Computed values

r2SCAN gives tetragonal MgInSi in I4/mmm, no. 139 a formation energy of 0.1 eV per atom. r2SCAN+rVV10 predicts that CoRhBi in Cmcm has a formation energy of 0.1 eV per atom. r2SCAN+rVV10 predicts that triclinic CrZn₃P₄ in P-1, no. 2 has a formation energy of -0.1 eV per atom. r2SCAN+U predicts that orthorhombic CoPdZrO₆ in Pca2₁, no. 29 has a formation energy of -1.7 eV per atom. r2SCAN predicts that tetragonal In₂TaO₅ in I4/m, no. 87 has a formation energy of -2.2 eV per atom. r2SCAN gives tetragonal Sc₂FeRh₄AlB₂ in P4/mbm, no. 127 a formation energy of -0.9 eV per atom. r2SCAN+rVV10 predicts that monoclinic Cd₂Zn₅Fe₂S₁₀ in P2₁, no. 4 has a formation energy of -0.8 eV per atom. r2SCAN+rVV10 predicts that PdIn2SiSe6 in P-1 has a formation energy of -0.5 eV per atom. r2SCAN gives tetragonal Fe₄Ni₃PtSi₁₆ in P4/mmm, no. 123 a formation energy of -0.3 eV per atom. r2SCAN gives hexagonal Zr₆SnSi₂ in P-62c, no. 190 a formation energy of -0.7 eV per atom. r2SCAN predicts that V3W2B4C3 in P-6m2 has a formation energy of -0.5 eV per atom. r2SCAN predicts that tetragonal Ta₂MoC₂ in I4/mmm, no. 139 has a formation energy of -0.5 eV per atom. r2SCAN predicts that monoclinic Fe₇As₁₇ in C2/m, no. 12 has a formation energy of -0.1 eV per atom. r2SCAN+rVV10 predicts that triclinic FeRh₇Bi₁₆ in P1, no. 1 has a formation energy of -0.2 eV per atom. r2SCAN+rVV10 gives monoclinic ordered Ba₀.₂₅Sr₀.₇₅AgBi in P2/m, no. 10 a formation energy of -0.7 eV per atom. r2SCAN predicts that orthorhombic Cs₂SrSnI₆ in Pmn2₁, no. 31 has a formation energy of -1.5 eV per atom. r2SCAN+rVV10 predicts that monoclinic Y₂C₃Sb in Cm, no. 8 (no spin) has a formation energy of -0.5 eV per atom. r2SCAN gives tetragonal Cs₁₅V(PO₄)₄Se₄ in I-4, no. 82 a formation energy of -2.1 eV per atom. r2SCAN+rVV10 predicts that monoclinic Ru₂P₂Se in P2₁/c, no. 14 has a formation energy of -0.6 eV per atom. r2SCAN predicts that orthorhombic ordered Rb₀.₂₅K₀.₅Li₀.₂₅Ge₀.₅Si₀.₅ in Pnma, no. 62 has a formation energy of -0.2 eV per atom. r2SCAN gives Al2O3 in Cmc21 a formation energy of -3.2 eV per atom. As measured, Al2O3 (α, R-3c) has a formation enthalpy of -1675.7 kJ/mol. r2SCAN predicts that monoclinic Cr₆C in C2/m, no. 12 has a formation energy of 0.0 eV per atom. r2SCAN+rVV10 predicts that trigonal ScNbSe₄ in P3, no. 143 has a formation energy of -1.3 eV per atom. r2SCAN+U predicts that orthorhombic MgCd₂FeSn₂O₈ in P222₁, no. 17 has a formation energy of -1.9 eV per atom. r2SCAN gives orthorhombic Sr₅As₂S₂ in Cmcm, no. 63 a formation energy of -1.7 eV per atom. r2SCAN+U+rVV10 gives GaV2O4 in P2/c a formation energy of -2.3 eV per atom. r2SCAN predicts that orthorhombic ordered Sn₀.₅Ge₀.₅ in Pnnm, no. 58 has a formation energy of 0.0 eV per atom. r2SCAN gives CaSn4 in P-3m1 a formation energy of -0.3 eV per atom. r2SCAN gives BaIrO5 in P-1 a formation energy of -1.3 eV per atom. r2SCAN predicts that monoclinic ordered Mg₀.₆Zn₀.₄O in C2/m, no. 12 has a formation energy of -2.4 eV per atom. rev-vdW-DF2 predicts that monoclinic K₇Ba₂Ta₃Se₁₅ in P2₁, no. 4 has a formation energy of -1.1 eV per atom. r2SCAN gives monoclinic ordered In₀.₅Al₁.₅O₃ in P2₁/c, no. 14 a formation energy of -2.9 eV per atom.